DFT results

wurtzite AlN [P63mc], O on N's site, net spin 1 μB at charge 0 and 0 μB at charge -1 by HSE06 (remark: one charge is never the lowest (negative U); one vibration describes it poorly; such barriers missed their lab check, and real ones can be far lower) -> classical capture barrier from the configuration-coordinate curves (electron capture at charge 0) 0.19 eV, Marcus capture barrier (electron capture at charge 0) 0.10 eV, Marcus capture barrier (hole capture at charge -1) 2.24 eV
diamond cubic Si [Fd-3m], Au on Si's site next to Ga on Si's site, net spin 1 μB at charge -1 and 0 μB at charge -2 by HSE06 (remark: such barriers missed their lab check, and real ones can be far lower) -> classical capture barrier from the configuration-coordinate curves (electron capture at charge -1) 0.02 eV, Marcus capture barrier (electron capture at charge -1) 0.02 eV, Marcus capture barrier (hole capture at charge -2) 1.72 eV
low quartz (silicon dioxide), vacancy on the O sublattice neighboring Si-site Zr, spin magnetic moments of 1 and 0 μB in charge states +1 and 0, respectively by DD-r2SCAN (remark: one charge is never the lowest (negative U); such barriers missed their lab check, and real ones can be far lower) -> classical capture barrier from the configuration-coordinate curves (hole capture at charge 0) 1.89 eV, Marcus capture barrier (hole capture at charge 0) 1.28 eV
diamond-cubic Ge [Fd-3m], Pd on Ge's site, net spin 1 μB at charge -1 and 0 μB at charge -2 by DD-r2SCAN (remark: the spin is unsure; the carrier changes its orbital on the way; such barriers missed their lab check, and real ones can be far lower) -> classical capture barrier from the configuration-coordinate curves (electron capture at charge -1) 0.00 eV, Marcus capture barrier (electron capture at charge -1) 0.00 eV, Marcus capture barrier (hole capture at charge -2) 0.88 eV